Calculated properties

Tl2CeNp2S6 (C2/m) by r2SCAN+rVV10 → calculated band gap Eg 0.17 eV
groatite (NaCaMn2(HPO4)2(PO4)) by r2SCAN+U → elastic constant C46 8.9 GPa
RbKMgH4 (Cmcm) by r2SCAN shifted to the HSE06 gap → optical absorption edge at 1 μm⁻¹ (direct transitions only) 4.72 eV, calculated absorption onset relative to the band gap 0.34 eV, optical absorption edge at 10 μm⁻¹ (direct transitions only) 5.01 eV, direct contribution to the absorption coefficient at 589 nm 0.00 per μm, ideal solar cell efficiency for a 0.5 μm thick absorber with direct absorption only 0.0 %
BaLaCoO4 (P2_12_12_1) by r2SCAN+U → size of the La NMR quadrupolar coupling CQ 36.9 MHz, highest pure quadrupole resonance frequency of lanthanum 7.61 MHz, EFG Vzz (Co) -8.70 ×10²¹ V/m², cobalt electric field gradient (EFG) asymmetry parameter 0.65, size of the Co NMR quadrupolar coupling CQ 88.4 MHz, highest pure quadrupole resonance frequency of cobalt 18.1 MHz
KBaPO4 (Pnma) by r²SCAN → bandgap pressure coefficient αP 101 meV/GPa, calculated slope of Eg versus the natural logarithm of volume -6.15 eV, calculated change in the smallest direct energy gap per unit volumetric strain -6.06 eV, inverse volume compressibility 61.0 GPa
Ba2CuP2 (C2/m) by r2SCAN+rVV10 → interband imaginary permittivity ε″ at 0.5 eV 0.26, interband imaginary permittivity ε″ at 0.75 eV 0.56, interband imaginary permittivity ε″ at 1 eV 1.6, interband imaginary permittivity ε″ at 1.25 eV 4.7, interband imaginary permittivity ε″ at 1.5 eV 7.3, interband imaginary permittivity ε″ at 2 eV 9.4
Tb3CuSiSe7 (P63) by r²SCAN → elastic constant C11 113 GPa, elastic constant C12 38.2 GPa, elastic constant C13 47.3 GPa, elastic constant C33 73.4 GPa, elastic constant C44 33.1 GPa
ScZr2Bi (Cmcm) by r²SCAN → electron occupation of the 3d subshell per scandium atom 1.8, centre of gravity of the occupied Sc 3d states with respect to the Fermi energy -1.68 eV, electron occupation of the 4d subshell per zirconium atom 3.1, centre of gravity of the occupied Zr 4d states with respect to the Fermi energy -1.47 eV, electron occupation of the 6s subshell per bismuth atom 1.6, centre of gravity of the occupied Bi 6s states with respect to the Fermi energy -11.64 eV